With ωB97M-V/SMD//B3LYP-D4, we obtain for aqueous In-As scission with H₂SO₄ as the etching species (In(OH)₂(H₂O)-AsH₂ cluster for InAs) (microsolvated by 3 additional H2O, c(preassociated etchant) = 1 mol/L, entering ligand first adds to the metal center) (remark: this method missed its lab check; includes the metal's uptake of water; the metal may hold too few waters) an Eel(product complex) − Eel(separated reactants) of -98.3 kJ/mol. Calculations on the oxidative attack of H₂O₂ on the Si–Si bond of SiH₂(OH)–SiH₃ (a cluster representing silicon) in water (extra explicit H2O: 3, etchant: 1 mol/L, reaction type: multistep oxidation) with ωB97M-V/SMD//B3LYP-D4 (remark: this method missed its lab check) yield an Eel(product complex) − Eel(separated reactants) of -575.5 kJ/mol. Calculations on the aqueous cleavage of the Si-N bond of Si(NH2)3-NHSiH3 (a cluster model of silicon nitride) by NH2O⁻ (3 further explicit waters, etchant at 1 mol/L, associative path) with ωB97M-V/SMD//B3LYP-D4 (remark: this method missed its lab check) yield an Eel(product complex) − Eel(separated reactants) of -74.4 kJ/mol. With ωB97M-V/SMD//B3LYP-D4, we obtain for the aqueous cleavage of the Si-As bond of Si(OH)3-AsH2 (a cluster model of arsenic-doped silicon) by HF (3 further explicit waters, etchant at 1 mol/L, associative path) (remark: this method missed its lab check) an Eel(product complex) − Eel(separated reactants) of -132.5 kJ/mol. With ωB97M-V/SMD//B3LYP-D4, we obtain for the Si–O bond-breaking reaction between H2O and the organosilicate low-k model compound Si(OSiH₃)₂(CH₃)-OSiH₃ in the aqueous phase (associative pathway in pure water, 3 extra explicit H2O) (remark: this method missed its lab check) an Eel(product complex) − Eel(separated reactants) of -21.7 kJ/mol. Calculations on Si–Si bond rupture in aqueous medium with HF₂⁻ as the etching species (silicon represented by the cluster SiH₂(OH)–SiH₃) (1 M etchant, 3 more waters treated explicitly, associative channel) with ωB97M-V/SMD//B3LYP-D4 (remark: this method missed its lab check) yield an Eel(product complex) − Eel(separated reactants) of -169.9 kJ/mol. With ωB97M-V/SMD//B3LYP-D4, we obtain for the wet-etch step in which aqueous F⁻ breaks the Si-Ge bond of the SiGe cluster model Si(GeH₃)F₂-GeH₃ (1 M etchant, 3 more waters treated explicitly, associative channel) (remark: this method missed its lab check) an Eel(product complex) − Eel(separated reactants) of -176.2 kJ/mol. Calculations on the aqueous cleavage of the Al-N bond of Al(OH)2(H2O)-NHAl(OH)2(H2O) (a cluster model of AlN) by HF2⁻ (3 further explicit waters, etchant at 1 mol/L, a path on which the metal first binds the new group) with ωB97M-V/SMD//B3LYP-D4 (remark: this method missed its lab check; includes the metal's uptake of water; the metal may hold too few waters; forms with a further bridge, which can be much lower, were left out) yield an Eel(product complex) − Eel(separated reactants) of -191.1 kJ/mol. Calculations on the aqueous cleavage of the Ti-O bond of Ti(OH)2F-OTi(OH)3 (a cluster model of TiO2) by HCl (3 further explicit waters, etchant at 1 mol/L, its parts already together, a path on which the metal first binds the new group) with ωB97M-V/SMD//B3LYP-D4 (remark: this method missed its lab check; includes the metal's uptake of water; the metal may hold too few waters; forms with a further bridge, which can be much lower, were left out) yield an Eel(product complex) − Eel(separated reactants) of -69.9 kJ/mol. With ωB97M-V/SMD//B3LYP-D4, we obtain for the Si(OH)₃-OAs(OH)₂ + H₃PO₄ reaction (aqueous, Si-O cleavage, As-doped oxide cluster model) (1 M etchant, 3 more waters treated explicitly, associative channel) (remark: this method missed its lab check) an Eel(product complex) − Eel(separated reactants) of -58.9 kJ/mol. With ωB97M-V/SMD//B3LYP-D4, we obtain for ethylenediamine-promoted hydrolytic cleavage of the Si–N bond of Si(NHSiH₃)₃-NH₂ (a cluster representing silicon nitride) in water (1 M etchant, 3 more waters treated explicitly, associative channel) (remark: this method missed its lab check) an Eel(product complex) − Eel(separated reactants) of -91.9 kJ/mol. Calculations on the rupture of the Y–O linkage of Y(OH)₂(H₂O)–OSi(OH)₃ (a molecular model of yttrium silicate) on reaction with H₃PO₄ in water (with 3 extra explicit water molecules and 1 M etchant, route where the new group first attaches to the metal) with ωB97M-V/SMD//B3LYP-D4 (remark: this method missed its lab check; includes the metal's uptake of water; the metal may hold too few waters; forms with a further bridge, which can be much lower, were left out) yield an Eel(product complex) − Eel(separated reactants) of -183.9 kJ/mol. With ωB97M-V/SMD//B3LYP-D4, we obtain for hydrolytic Si–O bond cleavage in the gallium silicate cluster Si(OH)₃-OGa(OH)₂(H₂O) with aqueous H₃O⁺ as the acid (1 M etchant, 3 more waters treated explicitly, associative channel) (remark: this method missed its lab check; includes the metal's uptake of water; the metal may hold too few waters; forms with a further bridge, which can be much lower, were left out) an Eel(product complex) − Eel(separated reactants) of -68.2 kJ/mol. Calculations on aqueous Si-Ge scission with HF as the etching species (SiH(GeH₃)(SiH₃)-GeH₃ cluster for SiGe) (1 M etchant, 3 more waters treated explicitly, associative channel) with ωB97M-V/SMD//B3LYP-D4 (remark: this method missed its lab check) yield an Eel(product complex) − Eel(separated reactants) of -69.2 kJ/mol. With ωB97M-V/SMD//B3LYP-D4, we obtain for Si–Si bond breaking by F⁻ attack on SiH₂F-SiH₃ in water (cluster model for Si) (1 M etchant, 3 more waters treated explicitly, associative channel) (remark: this method missed its lab check) an Eel(product complex) − Eel(separated reactants) of -170.5 kJ/mol. Calculations on the aqueous cleavage of the Si-N bond of SiF-NH at a corner of the cage Si4(NH)6, whose other corners bear H (a cluster model of silicon nitride) by F⁻ (3 further explicit waters, etchant at 1 mol/L, associative path) with ωB97M-V/SMD//B3LYP-D4 (remark: this method missed its lab check) yield an Eel(product complex) − Eel(separated reactants) of -135.6 kJ/mol.